[r2SCAN meta-GGA] Si44C31H25 glass (density 2.415 g/cm³) (remark: a learned potential made the glass): static dielectric constant = 11.5
[r2SCAN+rVV10] amorphous Si65Ca35 oxynitride with 29% N (remark: a learned potential made the glass): density = 2.816 g/cm³, Young's modulus = 102 GPa, mean coordination of the cations = 4.66, mean bond length = 2.001 Å, formation energy = -2.57 eV/atom
[r2SCAN+rVV10] amorphous Ba10Te90 oxide (remark: a learned potential made the glass): density = 5.530 g/cm³, Young's modulus = 41.6 GPa, mean coordination of the cations = 4.63, mean bond length = 2.153 Å, formation energy = -1.28 eV/atom
[r2SCAN with HSE06's shift] Ge22Te62Se16 glass (remark: a learned potential made the glass): refractive index at 1550 nm = 4.137